compound  case  method  remark  log10 of the net rate per site in s⁻¹, ignoring competing reactions (150 °C)  log10 of the net rate per site in s⁻¹, ignoring competing reactions (250 °C)  log10 of the net rate per site in s⁻¹, ignoring competing reactions (350 °C)
methylated a-SiO2 (SiOCH model) with 2.8 Si-CH3 and 1.4 OH per nm²  reaction O-[C6H15Si]* + Ru(EtCp)2 → O-Ru(EtCp)* + [C6H15Si]EtCp (Ru(EtCp)2 = bis(ethylcyclopentadienyl)ruthenium) at a full inhibitor layer of butyl(dimethylamino)dimethylsilane (bound by SiMe2(nBu)(NMe2) + H* → SiC6H15* + C2H7N; 0.7 per nm²), 1.45 nm² cell, gas at 10 Pa  transition-state theory on HSE06-D3(BJ)//r²SCAN+rVV10  not checked against measurements; a higher saddle may lie on the way; from a constrained structure, not a true saddle; one patch of a glass that a learned potential made; the slab may have a lower form; with estimated vibrations  -40.4  -32.5  -27.4
amorphous Si3N4 with 4.3 NH2 and 4.3 NH per nm²  reaction Ru(tmm)(CO)3 → Ru(tmm)(CO)2* + CO (Ru(tmm)(CO)3 = tricarbonyl(trimethylenemethane)ruthenium) at a full inhibitor layer of benzoic acid (bound by PhCOOH + NH2* → C7H5O2* + NH3; 4.3 per nm²), 1.16 nm² cell, gas at 10 Pa  transition-state theory on optB88-vdW//r²SCAN+rVV10  not checked against measurements; from a constrained structure, not a true saddle; its edge-sharing tetrahedra may be unusually reactive; one patch of a glass that a learned potential made; the final products' energy is unknown; the slab has a lower form; with estimated vibrations  -55.2  -44.7  -37.5
bare (110) face of tungsten  reaction Ru(tmm)(CO)3 → Ru(tmm)(CO)2* + CO* (Ru(tmm)(CO)3 = tricarbonyl(trimethylenemethane)ruthenium) at a full inhibitor layer of acetic acid (bound by AcOH → C2H3O2* + ½ H2; 7.4 per nm²), less one molecule per cell,, 1.48 nm² cell, gas at 10 Pa  transition-state theory on r²SCAN+rVV10  not checked against measurements; a lower path may exist; an unconfirmed saddle; the inhibitors move aside, over an unknown barrier; with estimated vibrations  -25.0  -20.9  -18.0
bare (0001) face of ruthenium  reaction Hf(OtBu)4 → C16H35HfO4* + H* (by C-H scission; Hf(OtBu)4 = tetrakis(tert-butoxo)hafnium) at a full inhibitor layer of 3-hexyne (bound by hexyne → C6H9* + ½ H2; 3.2 per nm²), less one molecule per cell,, 1.57 nm² cell, gas at 10 Pa  transition-state theory on rev-vdW-DF2//r²SCAN+rVV10  not checked against measurements; assumes that the H is carried off; with estimated vibrations  -14.4  -12.8  -11.6